r²SCAN + SOC predicts that Ni₂CrMo (P4/mmm) has an orbital contribution to the Mo magnetic moment with spins oriented along the c axis of -0.010 μB, an orbital contribution to the Mo magnetic moment with spins oriented along the a axis of -0.001 μB and an orbital contribution to the Cr magnetic moment with spins oriented along the a axis of -0.004 μB. r²SCAN + SOC gives Cu2MnGeTe4 (I-42m) an orbital magnetic moment of manganese with spins along [0 −0.09 1] of 0.030 μB and an orbital contribution to the Mn magnetic moment with spins oriented along the a axis of 0.021 μB. r²SCAN + SOC gives AuPt₂Pd₉ (P4/mmm) an orbital contribution to the Pt magnetic moment with spins oriented along the c axis of 0.171 μB and an orbital contribution to the Pt magnetic moment with spins oriented along the a axis of 0.177 μB. r²SCAN + SOC gives MnRb₂Br₆ (Fm3̄m) a Br orbital magnetic moment (spin quantization axis along [1 1 1̄]) of 0.011 μB and a Br orbital magnetic moment (spin quantization axis along [1 1̄ 0]) of 0.011 μB. r²SCAN + SOC gives MnPb₂F₁₁ (Ibam) an orbital magnetic moment of manganese with spins along the b axis of -0.005 μB. r²SCAN + SOC gives GdKTe₄ (P4/nbm) a Te orbital magnetic moment (spin quantization axis along [110]) of 0.001 μB and a Te orbital magnetic moment (spin quantization axis along [1 1̄ 0]) of 0.004 μB. r²SCAN + SOC predicts that PtPdNi₂ (Cmmm) has an orbital magnetic moment of palladium with spins along the b axis of 0.022 μB, an orbital magnetic moment of platinum with spins along the b axis of 0.083 μB, an orbital contribution to the Ni magnetic moment with spins oriented along the a axis of 0.047 μB and an orbital contribution to the Pt magnetic moment with spins oriented along the a axis of 0.086 μB. r²SCAN + SOC predicts that GaCrV (I4mm) has an orbital contribution to the Cr magnetic moment with spins oriented along the c axis of -0.011 μB and an orbital contribution to the Cr magnetic moment with spins oriented along the a axis of -0.007 μB. r²SCAN + SOC predicts that Ir₃Rh₂Co₂ (C2/m) has an orbital magnetic moment of cobalt with spins along [−0.26 0 1] of 0.096 μB, an orbital magnetic moment of rhodium with spins along [−0.26 0 1] of 0.002 μB and an orbital magnetic moment of cobalt with spins along the b axis of 0.086 μB. r²SCAN + SOC gives FeCaB₄ (Cmmm) an orbital magnetic moment of iron with spins along the b axis of 0.014 μB. r²SCAN + SOC predicts that Pt₃Rh₃V₂ (P6̄m2) has an orbital contribution to the Rh magnetic moment with spins oriented along the c axis of 0.017 μB, an orbital contribution to the Pt magnetic moment with spins oriented along the c axis of 0.031 μB, an orbital contribution to the Rh magnetic moment with spins oriented along the a axis of 0.011 μB and an orbital contribution to the Pt magnetic moment with spins oriented along the a axis of 0.031 μB. r²SCAN + SOC gives MnPd2Zn (Pmmm) an orbital contribution to the Mn magnetic moment with spins oriented along the c axis of 0.013 μB and an orbital magnetic moment of manganese with spins along the b axis of 0.012 μB. r²SCAN + SOC gives Sc4Fe2In5 (P2/m) an orbital magnetic moment of iron with spins along [0.65 0 1] of 0.052 μB and an orbital magnetic moment of iron with spins along the b axis of 0.050 μB. r²SCAN + SOC gives Pt₂RuCr (P4/mmm) an orbital contribution to the Ru magnetic moment with spins oriented along the c axis of 0.102 μB, an orbital contribution to the Pt magnetic moment with spins oriented along the c axis of 0.053 μB, a Cr orbital magnetic moment (spin quantization axis along [110]) of 0.059 μB, a Ru orbital magnetic moment (spin quantization axis along [110]) of 0.100 μB and a Pt orbital magnetic moment (spin quantization axis along [110]) of 0.054 μB. r²SCAN + SOC gives AlCo₉La₂ (Cmmm) an orbital contribution to the Al magnetic moment with spins oriented along the a axis of -0.004 μB, an orbital contribution to the La magnetic moment with spins oriented along the c axis of -0.022 μB and an orbital contribution to the Al magnetic moment with spins oriented along the c axis of -0.005 μB. r²SCAN + SOC gives Zn₂PtIrCo₂Ti₂ (P4̄m2) an orbital contribution to the Ir magnetic moment with spins oriented along the c axis of 0.019 μB, an orbital contribution to the Pt magnetic moment with spins oriented along the c axis of 0.010 μB, an Ir orbital magnetic moment (spin quantization axis along [110]) of 0.018 μB and a Pt orbital magnetic moment (spin quantization axis along [110]) of 0.010 μB. r²SCAN + SOC gives Ga₄Ru₃Co (P4/mmm) an orbital contribution to the Co magnetic moment with spins oriented along the a axis of 0.049 μB. r²SCAN + SOC gives Mn₂AsP (P6̄m2) an orbital contribution to the Mn magnetic moment with spins oriented along the c axis of 0.011 μB, an orbital contribution to the As magnetic moment with spins oriented along the c axis of 0.004 μB, a Mn orbital magnetic moment (spin quantization axis along [120]) of 0.015 μB and an As orbital magnetic moment (spin quantization axis along [120]) of 0.005 μB. r²SCAN + SOC predicts that Cu₄Mn (I4/m) has an orbital contribution to the Mn magnetic moment with spins oriented along the c axis of 0.010 μB and an orbital contribution to the Mn magnetic moment with spins oriented along the a axis of 0.012 μB. r²SCAN + SOC predicts that CuCo₂Y (R3m) has an orbital contribution to the Y magnetic moment with spins oriented along the c axis of -0.004 μB and an orbital contribution to the Y magnetic moment with spins oriented along the a axis of -0.010 μB. r²SCAN + SOC gives Zr6FeCu (I4/mmm) an orbital contribution to the Fe magnetic moment with spins oriented along the c axis of 0.028 μB and a Fe orbital magnetic moment (spin quantization axis along [1 1̄ 0]) of 0.028 μB. r²SCAN + SOC gives Al₂Co₉Y (P4/mbm) an orbital contribution to the Y magnetic moment with spins oriented along the c axis of -0.013 μB. r²SCAN + SOC gives PdRh₂Ni (P4/mmm) an orbital contribution to the Rh magnetic moment with spins oriented along the c axis of 0.082 μB, an orbital contribution to the Pd magnetic moment with spins oriented along the c axis of 0.040 μB, an orbital contribution to the Rh magnetic moment with spins oriented along the a axis of 0.089 μB and an orbital contribution to the Pd magnetic moment with spins oriented along the a axis of 0.036 μB. r²SCAN + SOC predicts that Ni₁₂FeSb₃ (P4/mmm) has an orbital contribution to the Fe magnetic moment with spins oriented along the c axis of 0.052 μB and an orbital contribution to the Fe magnetic moment with spins oriented along the a axis of 0.053 μB. r²SCAN + SOC gives MnSrTl₂Cl₆ (R3̄) an orbital contribution to the Mn magnetic moment with spins oriented along the c axis of 0.004 μB and an orbital contribution to the Mn magnetic moment with spins oriented along the a axis of 0.004 μB. r²SCAN + SOC gives NaLiFe2P2 (P4mm) an orbital contribution to the Fe magnetic moment with spins oriented along the c axis of 0.045 μB and a Fe orbital magnetic moment (spin quantization axis along [1 1̄ 0]) of 0.047 μB. r²SCAN + SOC gives V6Mn5Ir (Immm) an orbital contribution to the Ir magnetic moment with spins oriented along the c axis of 0.093 μB and an orbital contribution to the Ir magnetic moment with spins oriented along the a axis of 0.094 μB. r²SCAN + SOC predicts that MnKSb (P4/nmm) has an orbital contribution to the Mn magnetic moment with spins oriented along the c axis of 0.034 μB and an orbital contribution to the Mn magnetic moment with spins oriented along the a axis of 0.024 μB. r²SCAN + SOC predicts that Ir₂Rh₉Co (P4/mmm) has an orbital contribution to the Ir magnetic moment with spins oriented along the c axis of 0.022 μB and an orbital contribution to the Ir magnetic moment with spins oriented along the a axis of 0.036 μB. r²SCAN + SOC gives CuCrTiS4 (Cm) an orbital magnetic moment of chromium with spins along the b axis of -0.017 μB and an orbital magnetic moment of chromium with spins along [1 0 0.06] of -0.018 μB. r²SCAN + SOC gives MnRhAs (Pnma) an orbital contribution to the Mn magnetic moment with spins oriented along the a axis of 0.019 μB, an orbital contribution to the As magnetic moment with spins oriented along the a axis of 0.001 μB, an orbital magnetic moment of manganese with spins along the b axis of 0.019 μB and an orbital magnetic moment of arsenic with spins along the b axis of 0.002 μB. r²SCAN + SOC predicts that CrMn2CoN (P4/mmm) has an orbital contribution to the Cr magnetic moment with spins oriented along the c axis of -0.015 μB, an orbital contribution to the Mn magnetic moment with spins oriented along the c axis of 0.006 μB, an orbital contribution to the Co magnetic moment with spins oriented along the c axis of 0.081 μB, an orbital contribution to the N magnetic moment with spins oriented along the c axis of -0.004 μB and an orbital contribution to the Mn magnetic moment with spins oriented along the a axis of 0.009 μB.